Computed values

Q: What does DFT-HSE06 give for a Sc dopant on a Si site (Sc_Si) in sinoite (disilicon dinitride oxide) (remark: less sure for a partly filled d or f shell; a lower state may be missing; the host's gap may be too narrow; not checked against measurements)?
A: The (0/+) charge transition level above the VBM is 0.17 eV, the (0/+) charge transition level below the CBM is 6.42 eV, the (-/0) charge transition level above the VBM is 0.81 eV, the (-/0) charge transition level below the CBM is 5.78 eV, the (3-/-) charge transition level above the VBM is 6.19 eV and the (3-/-) charge transition level below the CBM is 0.40 eV.

Q: What does r2SCAN with HSE06 band edges give for a Ru interstitial defect (Ruᵢ) in fluorite calcium fluoride (remark: a lower state may be missing; less sure for a partly filled d or f shell; an unsure finite-size correction; the carriers may be the host's own; a charge may not be stable; the host's gap may be too narrow)?
A: The (3+/4+) charge transition level above the VBM is 1.19 eV and the (3+/4+) charge transition level below the CBM is 8.26 eV.

Q: What does G0W0@r2SCAN + r2SCAN relaxation energies give for a Cu dopant on a Sc site (Cu_Sc) in cubic scandia (Wyckoff 8a site, 6-fold coordinated by O, mean neighbour distance 2.12 Å) (remark: less sure for a partly filled d or f shell; the host's gap may be too narrow; not converged with the cell's size; not checked against measurements)?
A: The (2-/-) charge transition level above the VBM is 4.61 eV.

Q: What does HSE06 + a hydrogenic model with r2SCAN's band mass give for Sc on Zn's site in ZnInGaO4 (R3m) (remark: less sure for a partly filled d or f shell; the host's gap may be too narrow; this method missed its lab check)?
A: The (0/+) charge transition level above the VBM is 3.01 eV and the (0/+) charge transition level below the CBM is 0.03 eV.

Task: estimate the rev-vdW-DF2 result for Si interstitial within a freestanding 2H-MoSe₂ monolayer (remark: the same atoms are lower as another defect; such values missed their lab check).
Answer: (0/+) charge transition level above the VBM -0.23 eV, (0/+) charge transition level below the CBM 1.73 eV and vacuum-referenced (+1/0) charge transition level -5.77 eV

Task: estimate the DD-r2SCAN result for an Ir interstitial defect (Irᵢ) in 4H-silicon carbide (No. 186) (net spin moment: 1 μB for charge +2, 0 μB for charge +1, metastable defect configuration for charge +2) (remark: one charge is never the lowest (negative U)).
Answer: (+/2+) charge transition level above the VBM 0.45 eV and (+/2+) charge transition level below the CBM 3.05 eV

Task: estimate the r2SCAN+rVV10 with HSE06 band edges result for a Si interstitial defect (Siᵢ) in cubic aluminum antimonide (remark: a lower state may be missing; spin-orbit coupling matters here, and is left out; a charge may not be stable).
Answer: (2-/0) charge transition level above the VBM 1.49 eV and (2-/0) charge transition level below the CBM 0.26 eV

Task: estimate the DFT-HSE06 result for Br on Ge's site in diamond-cubic Ge (Fd-3m) (remark: an unsure finite-size correction; spin-orbit coupling matters here, and is left out; a charge may not be stable; this method missed its lab check).
Answer: (+/2+) charge transition level above the VBM 0.09 eV, (+/2+) charge transition level below the CBM 0.67 eV, (0/+) charge transition level above the VBM 0.45 eV and (0/+) charge transition level below the CBM 0.31 eV

Task: estimate the dielectric-dependent range-separated hybrid r2SCAN result for Ir on Pt's site beside a vacancy of Se in free-standing monolayer 1T-PtSe2 (remark: such values missed their lab check).
Answer: (0/+) charge transition level above the VBM 0.49 eV, (0/+) charge transition level below the CBM 1.98 eV, vacuum-referenced (+1/0) charge transition level -5.95 eV, (-/0) charge transition level above the VBM 1.45 eV, (-/0) charge transition level below the CBM 1.02 eV and vacuum-referenced (0/-1) charge transition level -4.99 eV

Task: estimate the r2SCAN with HSE06 band edges result for O on As's site in cubic BAs (F-43m) (remark: this method missed its lab check).
Answer: (0/+) charge transition level above the VBM 0.37 eV, (0/+) charge transition level below the CBM 1.46 eV, (-/0) charge transition level above the VBM 1.12 eV and (-/0) charge transition level below the CBM 0.71 eV

Q: What does DD-RSH-CAM give for interstitial W in HfSiO4 (I41/amd) (remark: a lower state may be missing; spin-orbit coupling matters here, and is left out; less sure for a partly filled d or f shell; this method missed its lab check)?
A: The (3+/5+) charge transition level above the VBM is 3.61 eV, the (3+/5+) charge transition level below the CBM is 5.25 eV, the (2+/3+) charge transition level above the VBM is 4.37 eV, the (2+/3+) charge transition level below the CBM is 4.49 eV, the (+/2+) charge transition level above the VBM is 5.61 eV and the (+/2+) charge transition level below the CBM is 3.26 eV.

Q: What does PBEsol on r2SCAN geometries give for interstitial Mo in a-SiCN:H with 39 at.% H (lowest-energy site per supercell, averaged over supercells) (remark: not checked against measurements; the glass is a bond-switching model; this method may prefer other sites)?
A: The (+/2+) charge transition level above the VBM is 0.29 eV and the (0/+) charge transition level above the VBM is 0.99 eV.